Simulation summary

According to PET-OMat-S+D3(BJ) (machine-learned potential), rhombohedral NaZnTeH (space group R-3m) has a heat of formation of -0.4 eV/atom. At the WC level, cubic VIr3 (space group Pm-3m) shows a mean density of states in a window of roughly ±0.2 eV centred on E_F of 0.572 states/eV per atom and a mean Fermi speed of 4.653 10⁵ m/s. According to DFT-r2SCAN, BeCu2SiS4 (space group I-42m) (+1% biaxial strain in the (100) plane) has a strain energy of 1.286 meV/atom and an avg. in-plane stress (+ = tension) of 1.227 GPa. According to DFT-PBEsol, tetragonal ScAuAg2 (space group P4mm) has a mean density of states in a window of roughly ±0.2 eV centred on E_F of 0.431 states/eV per atom, a mean Fermi speed of 5.753 10⁵ m/s, a G_Hill of 35.93 GPa, an isotropic Young's modulus in the Voigt–Reuss–Hill (VRH) scheme of 97.61 GPa, a C11 of 133.1 GPa and a C12 of 113.9 GPa. At the DFT-r2SCAN level, KAgSiF6 (space group P312) (remark: without LO-TO splitting) shows a highest Γ-point phonon frequency of 705 cm-1. According to GLLB-SC, monoclinic Ge2SSe3 (space group Cm) (ε_biax = -2.4% in the (001) plane) has a theoretical lowest direct band-gap energy E_dir of 2.235 eV. At the DFT-PBEsol level, Os4Si3Ge (space group R3) shows a C13 of 124.7 GPa, a C33 of 412.9 GPa, a C44 of 74.49 GPa, a ν_H of 0.335, a longitudinal wave velocity of the polycrystalline aggregate of 4.889 km s⁻¹ and a polycrystalline transverse sound velocity of 2.434 km s⁻¹. According to optB88-vdW, trigonal KIrS2 (space group P-3m1) (using the KIrSe2 cell parameters) has a theoretical lowest direct band-gap energy E_dir of 1.275 eV.